We ran r2SCAN+rVV10 on bowieite (Rh₂S₃) and found that its density is 6.43 g/cm³, its energy above competing phases is -27 meV/atom and its cohesive energy is 4.82 eV/atom. When Rh2S3 (Pbcn) is measured, the density is 6.4 g/cm³ (orthorhombic) and the cohesive energy is 4.61 eV per atom.
We ran r2SCAN on ordered Sr₀.₅Ca₀.₅UO₄ in C2/m and found that its density is 7.65 g/cm³, its energy above competing phases is 6 meV/atom and its cohesive energy is 6.59 eV/atom.
When ordered Hf₂IrPdSnSb₀.₅As₀.₅ in R3m is calculated with r2SCAN, the density is 11.80 g/cm³, the energy above competing phases is 23 meV/atom and the cohesive energy is 5.88 eV/atom.
When K3TlTaO3F3 in I4mm is calculated with r2SCAN+rVV10, the density is 5.34 g/cm³, the energy above competing phases is 36 meV/atom and the cohesive energy is 4.99 eV/atom.
We ran r2SCAN on Sc2SiO5 in Pnnm and found that its density is 3.02 g/cm³, its energy above competing phases is 47 meV/atom and its cohesive energy is 6.89 eV/atom. Experiment gives Sc2SiO5 (C2/c) a density of 3.49 g/cm³.
When MgB₂C₂ in Cmce is calculated with r2SCAN, the density is 2.44 g/cm³, the energy above competing phases is -117 meV/atom and the cohesive energy is 6.09 eV/atom.
When MgTe in Fm-3m is calculated with r2SCAN+rVV10, the density is 4.85 g/cm³ and the cohesive energy is 3.15 eV/atom. As measured, MgTe (phase not stated) has a density of 3.86 g/cm³ (hexagonal) and a cohesive energy of 132 kcal/mol (four-coordinate structure).
When Al₁₆In₁₅MoSb₃₂ in P4̄2m is calculated with r2SCAN, the density is 4.98 g/cm³, the energy above competing phases is 49 meV/atom and the cohesive energy is 3.03 eV/atom.
We ran r2SCAN on AlBeZnPN₄ in P2₁/c and found that its density is 4.12 g/cm³, its energy above competing phases is 39 meV/atom and its cohesive energy is 4.96 eV/atom.
We ran PBEsol on Hf₃N₄ in P1̄ and found that its density is 10.83 g/cm³ and its energy above competing phases is 81 meV/atom. In experiments on Hf3N4 (cubic (c-Hf3N4), I-43d), the density is 13.06 g/cm³.
We ran r2SCAN on TlVO3 in P-1 and found that its density is 5.81 g/cm³, its energy above competing phases is 5 meV/atom and its cohesive energy is 5.15 eV/atom. Experimentally, TlVO3 (Pbcm) has a density of 6.09 g/cm³ (290 K).
We ran r2SCAN+rVV10 on NbInO₃ in P4mm and found that its density is 5.83 g/cm³, its energy above competing phases is 165 meV/atom and its cohesive energy is 5.82 eV/atom.
We ran r2SCAN on TlZr₂C in P6₃/mmc and found that its density is 8.92 g/cm³, its energy above competing phases is -64 meV/atom, its cohesive energy is 6.02 eV/atom and its states at Fermi level is 0.28 per eV per atom. As measured, TlZr2C (P63/mmc) has a density of 9.17 g/cm³ (M2AX (211 MAX phase), theoretical density from lattice parameters).
When WTl₂O₄ in P1̄ is calculated with r2SCAN+U, the density is 8.52 g/cm³ and the energy above competing phases is -30 meV/atom. Measurements on WTl2O4 (hexagonal) find a density of 7.854 g/cm³.
We ran PBEsol on YGe₁₅Si₂ in P3̄m1 and found that its density is 5.11 g/cm³, its energy above competing phases is 51 meV/atom and its states at Fermi level is 0.12 per eV per atom.
We ran r2SCAN on D022 VNi3 in I4/mmm and found that its density is 8.68 g/cm³, its energy above competing phases is -47 meV/atom, its cohesive energy is 4.88 eV/atom and its states at Fermi level is 0.55 per eV per atom.